Task: estimate the MS-B86bl result for Ga on the Ge site (Ga_{Ge}) in Sc4Ir7Ge6 (Im-3m) (1 in every 12 substituted) (remark: doubtful: it includes the strain energy of another functional's geometry).
Answer: substitutional energy 0.25 eV